DFT results

| crystal | space group | system | theory | volume [Å³ per atom] |
|---|---|---|---|---|
| beta-NaFeO2-type magnesium silicon nitride | - | -0.8% biaxial strain in the (001) plane | PET-OMAD-S (machine-learned potential) | 10.6 |
| BaCa$_{8}$As$_{6}$ | R-3, No. 148 | - | GGA-PBEsol | 29.0 |